Calculations on a nitrogen interstitial defect in amorphous lanthanum-oxygen (40 at.% La and 60 at.% O) with HSE06 (remark: this method missed its lab check; a learned potential made the glass; only 2 of 5 sites gave a value) yield a σ[ε_vert(+1→0) − E_VBM] over sites of 0.41 eV. Calculations on a vacancy on the zinc site in amorphous indium-gallium-zinc-oxygen (14.3 at.% In, 14.3 at.% Ga, 14.3 at.% Zn and 57.1 at.% O) with HSE06 (remark: this method missed its lab check; a learned potential made the glass) yield a σ[ε_vert(-2→-1) − E_VBM] over sites of 0.13 eV.